LAK run on orthorhombic ZrTiO4 (zirconium titanate) [P21212], (010)-oriented surface, film thickness 10.3 Å finished: ionization potential = 7.1 eV
PBEsol run on orthorhombic HgGeSe2 [Pmn21], (100)-oriented surface, film thickness 3.9 Å finished: ionization potential = 5.5 eV
PBE run on rhombohedral GeSi3C3Sn [R3m], (11-20)-oriented surface, film thickness 8.4 Å finished: ionization potential = 4.4 eV
LDA run on InGaSe2, sheet (remark: doubtful) finished: ionization potential = 5.5 eV
HSE06 run on trigonal In2AsSb [P3m1], (11-20)-oriented surface, film thickness 6.8 Å finished: ionization potential = 5.4 eV
HSE06@PBE run on monoclinic Mo2S3Se [C2/m], atomically thin sheet, 3-layer-thick film (remark: doubtful) finished: ionization potential = 5.2 eV
WC run on zinc-blende SiGe, (110)-oriented surface, H-terminated 7.9 Å slab finished: ionization potential = 4.3 eV
HSE06@PBE run on trigonal PbSbAsO6 [P312], (11-20)-oriented surface, film thickness 10.4 Å finished: ionization potential = 8.3 eV
PW91 run on rhombohedral AsSbSeTe2 [R3m], atomically thin sheet, 2-layer-thick film (remark: doubtful) finished: ionization potential = 4.7 eV
HSE06@PBE run on As4SO2Se3, atomically thin sheet (remark: doubtful) finished: ionization potential = 5.6 eV
PBE0@PBE run on rhombohedral CdPSe3 [R-3], atomically thin sheet, 1-layer finished: ionization potential = 6.6 eV
PBE run on zinc-blende aluminium arsenide [F-43m], (110)-oriented surface, film thickness 12.2 Å finished: ionization potential = 5.3 eV [lab value: AlAs (F-43m): ionisation energy = 6 eV]
r2SCAN run on CuPt-ordered Ga2AsSb [R3m], (11-20) surface, 4.2 Å film finished: ionization potential = 5.2 eV
PBE+D4 run on Ga2SeS [C2/m], sheet, 2 layers finished: ionization potential = 5.7 eV
LDA run on rhombohedral Al5P3As2 [R3m], (11-20)-oriented surface, film thickness 7.9 Å finished: ionization potential = 5.6 eV
PBE run on BNbO4 [I41/amd], (110) surface, 6.6 Å film finished: ionization potential = 7.9 eV